Computed values

Task: estimate the r²SCAN result for Cu_In substitutional defect in the In core of a pure-edge Lomer dislocation in InP (space group F-43m, cubic) (Burgers vector 1/2⟨110⟩, line along ⟨110⟩, glide plane (001), core structure: 5/7 ring, one defect per 16.7 Å of line) (remark: this method missed its lab check in Si; may be much too strong, as the cell's other dislocations add to the shear; includes the potential of a charged line, which depends on the cell; the crystal between the cell's cores is strongly sheared).
Answer: segregation energy from the bulk (charge state -2) to the dislocation core (charge state +1), Fermi level at mid-gap, sign chosen so that positive means attraction 0.88 eV, dislocation binding energy of the defect with charge +1, positive if attractive 1.72 eV, dislocation binding energy of the defect with charge -1, positive if attractive 0.29 eV and dislocation binding energy of the defect with charge -2, positive if attractive 0.00 eV

Task: estimate the HSE06 on r2SCAN geometries result for O on P's site at the Ga core of the Lomer edge dislocation in GaP (space group F-43m) (Burgers vector 1/2⟨110⟩, line along ⟨110⟩, glide plane (001), core structure: 5/7 ring, one defect per 15.4 Å of line) (remark: the same calculation in r2SCAN missed its lab check in Si; includes the potential of a charged line, which depends on the cell; the crystal between the cell's cores is strongly sheared).
Answer: defect–dislocation binding energy at E<sub>F</sub> = E<sub>V</sub> + 0.5 eV, positive for attraction 1.90 eV and defect–dislocation binding energy at E<sub>F</sub> = E<sub>V</sub> + 1.59 eV, positive for attraction 1.58 eV

Q: What does HSE06 on r2SCAN geometries give for Sc_Si at the Si core of the basal-plane 30° Shockley partial dislocation in SiC (space group P6<sub>3</sub>mc, hexagonal) (4H polytype, Burgers vector 1/3⟨1-100⟩, line along ⟨11-20⟩, glide plane (0001), core structure: glide set, with its core atoms paired along the line, one defect per 12.3 Å of line) (remark: the same calculation in r2SCAN missed its lab check in Si)?
A: The dislocation binding energy of the defect with charge -1, positive if attractive is 1.04 eV.

Task: estimate the dielectric-dependent r2SCAN hybrid on r2SCAN geometries result for Cd_Al at the Sb core of the 90° Shockley partial dislocation in AlSb (space group F-43m, cubic) (Burgers vector 1/6⟨112⟩, line along ⟨110⟩, glide plane (111), core structure: glide set, with the double-period reconstruction, one defect per 17.5 Å of line) (remark: the same calculation in r2SCAN missed its lab check in Si; includes the potential of a charged line, which depends on the cell).
Answer: dislocation binding energy of the defect with charge -1, positive if attractive 0.65 eV

Q: What does HSE06 on r2SCAN geometries give for substitutional Fe on the Ge site at the 30° Shockley partial dislocation in Ge (space group Fd-3m, cubic) (Burgers vector 1/6⟨112⟩, line along ⟨110⟩, glide plane (111), core structure: glide set, with its core atoms paired along the line, one defect per 16.1 Å of line) (remark: the same calculation in r2SCAN missed its lab check in Si; an electronic state is unsure)?
A: The defect–dislocation binding energy at E<sub>F</sub> = E<sub>V</sub> + 0.11 eV, positive for attraction is 0.76 eV and the defect–dislocation binding energy at E<sub>F</sub> = E<sub>V</sub> + 0.61 eV, positive for attraction is 0.65 eV.

Task: estimate the HSE06 on r2SCAN geometries result for Ni_i at a perfect screw dislocation on the basal plane of GaN (space group P6<sub>3</sub>mc, hexagonal) (Burgers vector 1/3⟨11-20⟩, line along ⟨11-20⟩, core structure: shuffle set, in the middle of a six-membered ring, one defect per 12.7 Å of line) (remark: the same calculation in r2SCAN missed its lab check in Si).
Answer: dislocation binding energy of the defect with charge +1, positive if attractive 2.14 eV, dislocation binding energy of the defect with charge +2, positive if attractive 1.81 eV and dislocation binding energy of the defect with charge 0, positive if attractive 2.47 eV

Task: estimate the r²SCAN result for Rh substituting for Si at the vacancy-type Frank partial dislocation in Si (space group Fd-3m, cubic) (Burgers vector 1/3⟨111⟩, line along ⟨110⟩, fault plane (111), core structure: 5/7 ring, with every atom fourfold, one defect per 15.4 Å of line) (remark: this method missed its lab check).
Answer: segregation energy from the bulk (charge state +1) to the dislocation core (charge state 0), Fermi level at mid-gap, sign chosen so that positive means attraction 1.42 eV, dislocation binding energy of the defect with charge +1, positive if attractive 1.22 eV, dislocation binding energy of the defect with charge 0, positive if attractive 1.46 eV and dislocation binding energy of the defect with charge -1, positive if attractive 1.67 eV

Task: estimate the dielectric-dependent r2SCAN hybrid on r2SCAN geometries result for Na interstitial at a threading edge dislocation in AlN (space group P6<sub>3</sub>mc, hexagonal) (Burgers vector 1/3⟨11-20⟩, line along [0001], glide plane (1-100), core structure: 4 ring, one defect per 10.0 Å of line) (remark: the same calculation in r2SCAN missed its lab check in Si; the clean core has a lower form, which was corrected for; the core shifts or is rebuilt, so it depends on the defects' spacing).
Answer: dislocation binding energy of the defect with charge +1, positive if attractive 3.52 eV

Q: What does r²SCAN give for Be_Al at the As core of the 90° Shockley partial dislocation in AlAs (space group F-43m, cubic) (Burgers vector 1/6⟨112⟩, line along ⟨110⟩, glide plane (111), core structure: glide set, with the double-period reconstruction, one defect per 16.1 Å of line) (remark: this method missed its lab check in Si; includes the potential of a charged line, which depends on the cell)?
A: The dislocation binding energy of the defect with charge -1, positive if attractive is 0.55 eV.

Q: What does dielectric-dependent r2SCAN hybrid on r2SCAN geometries give for Ge on P's site at the B core of the 30° Shockley partial in BP (space group F-43m) (Burgers vector 1/6⟨112⟩, line along ⟨110⟩, glide plane (111), core structure: glide set, with its core atoms paired along the line, one defect per 12.8 Å of line) (remark: the same calculation in r2SCAN missed its lab check in Si; includes the potential of a charged line, which depends on the cell)?
A: The dislocation binding energy of the defect with charge -1, positive if attractive is 0.15 eV.

Task: estimate the HSE06 on r2SCAN geometries result for O on C's site at the Frank partial of interstitial type in C (space group Fd-3m) (Burgers vector 1/3⟨111⟩, line along ⟨110⟩, fault plane (111), core structure: 5/7 ring, with every atom fourfold, one defect per 10.1 Å of line) (remark: the same calculation in r2SCAN missed its lab check in Si).
Answer: dislocation binding energy of the defect with charge 0, positive if attractive 4.68 eV, dislocation binding energy of the defect with charge +1, positive if attractive 4.15 eV and dislocation binding energy of the defect with charge -1, positive if attractive 5.59 eV

Q: What does GGA-PBEsol give for substitutional Ni on the Au site at the 1/2⟨110⟩ edge dislocation in Au (space group Fm-3m, cubic) (b = 1/2⟨110⟩, line direction ⟨112⟩, slip plane (111), defect spacing of 10.0 Å along the line) (remark: the same calculation in r2SCAN missed its lab check in other metals)?
A: The segregation energy to the dislocation, sign chosen so that positive means attraction is 0.12 eV.

Q: What does r²SCAN give for Cr_Ga at the As-core Lomer edge dislocation in GaAs (space group F-43m, cubic) (Burgers vector 1/2⟨110⟩, line along ⟨110⟩, glide plane (001), core structure: 5/7 ring, one defect per 16.0 Å of line) (remark: this method missed its lab check in Si; may be much too strong, as the cell's other dislocations add to the shear; includes the potential of a charged line, which depends on the cell; the crystal between the cell's cores is strongly sheared)?
A: The defect–dislocation binding energy at E<sub>F</sub> = E<sub>V</sub> + 0.24 eV, positive for attraction is 0.77 eV and the defect–dislocation binding energy at E<sub>F</sub> = E<sub>V</sub> + 0.37 eV, positive for attraction is 0.90 eV.

Q: What does r²SCAN give for interstitial Ag at the perfect screw dislocation in ZnS (space group F-43m) (Burgers vector 1/2⟨110⟩, line along ⟨110⟩, core structure: shuffle set, in the middle of a six-membered ring, one defect per 15.2 Å of line) (remark: this method missed its lab check in Si; the core shifts or is rebuilt, so it depends on the defects' spacing)?
A: The dislocation binding energy of the defect with charge +1, positive if attractive is 1.34 eV, the dislocation binding energy of the defect with charge 0, positive if attractive is 2.06 eV and the dislocation binding energy of the defect with charge -1, positive if attractive is 2.45 eV.

Task: estimate the GGA-PBEsol result for Ar solute substituting for Ta at the 71° mixed dislocation with Burgers vector 1/2⟨111⟩ in Ta (space group Im-3m, cubic) (b = 1/2⟨111⟩, line direction ⟨111⟩, slip plane (110), defect spacing of 8.5 Å along the line) (remark: the same calculation in r2SCAN missed its lab check).
Answer: segregation energy to the dislocation, sign chosen so that positive means attraction 1.05 eV

Q: What does GGA-PBEsol give for Sb on Rh's site at the 1/2⟨110⟩ edge dislocation in Rh (space group Fm-3m) (Burgers vector 1/2⟨110⟩, line along ⟨112⟩, glide plane (111), one defect per 9.3 Å of line) (remark: the same calculation in r2SCAN missed its lab check in other metals)?
A: The segregation energy to the dislocation, sign chosen so that positive means attraction is 0.68 eV.